1. aqueous [Sn(C6H4O2)(OH)4]²⁻, octahedral, singlet, ligand bound by 2 phenolic O; ligand, in any protonation state: catecholate: ωB97M-V/SMD//B3LYP-D4 with 12 explicit outer waters net IAO charge on the outer-sphere waters -0.69 e
2. [Bi(NO$_{3}$)$_{2}$(H$_{2}$O)$_{4}$]⁺ cation in water, dodecahedral, singlet, ligand bound by 4 O; ligand, in any protonation state: nitrate: ωB97M-V/SMD//B3LYP-D4 with 12 explicit outer waters (remark: a structure keeps a stray imaginary mode) net IAO charge on the outer-sphere waters 0.50 e
3. [Mn(C$_{2}$H$_{3}$O$_{2}$)(OH)(H$_{2}$O)$_{4}$] in aqueous solution, octahedral, sextet, ligand bound by 1 carboxyl O; ligand, in any protonation state: acetate: ωB97M-V/SMD//B3LYP-D4 with 12 explicit outer waters net IAO charge on the outer-sphere waters -0.11 e
4. aqueous species Ge(HPO$_{4}$)(H$_{2}$PO$_{4}$)(OH)$_{3}$(H$_{2}$O)²⁻, octahedral, singlet, ligand bound by 2 phosphoryl O, protonated at phosphoryl O ×3; ligand, in any protonation state: phosphate: ωB97M-V/SMD//B3LYP-D4 with 12 explicit outer waters net IAO charge on the outer-sphere waters -0.45 e
5. [Ti(C$_{6}$H$_{5}$O)(OH)(H$_{2}$O)$_{4}$]²⁺(aq), octahedral, singlet, ligand bound by 1 phenolic O; ligand, in any protonation state: phenolate: ωB97M-V/SMD//B3LYP-D4 with 12 explicit outer waters net IAO charge on the outer-sphere waters 0.77 e
6. [Mn(C$_{2}$H$_{3}$N$_{3}$)$_{2}$(H$_{2}$O)$_{4}$]²⁺(aq), octahedral, sextet, ligand bound by 2 ring N, protonated at ring N ×2; ligand, in any protonation state: 1,2,4-triazole: ωB97M-V/SMD//B3LYP-D4 with 12 explicit outer waters net IAO charge on the outer-sphere waters 0.46 e
7. aqueous [Ti(C6H4O2)(H2O)4]⁺, octahedral, doublet, ligand bound by 2 phenolic O; ligand, in any protonation state: catecholate: ωB97M-V/SMD//B3LYP-D4 with 12 explicit outer waters net IAO charge on the outer-sphere waters 0.36 e
8. [Ti(C$_{2}$H$_{6}$O$_{7}$P$_{2}$)(H$_{2}$O)$_{4}$]⁺ cation in water, octahedral, doublet, ligand bound by 2 phosphoryl O, protonated at alcohol O and phosphoryl O ×2; ligand, in any protonation state: 1-hydroxyethane-1,1-diphosphonate: ωB97M-V/SMD//B3LYP-D4 with 12 explicit outer waters net IAO charge on the outer-sphere waters 0.48 e